First-principles data

PBEsol gives the TiVW (100) surface (space group P4/nmm) (thickness t = 10.8 Å) a density of states within about 0.2 eV of the Fermi level of 1.276 states/eV per atom.
optB88-vdW gives Ba₆O₅F (space group C2/m) a density of states within about 0.4 eV of the Fermi level of 0.177 states/eV per atom.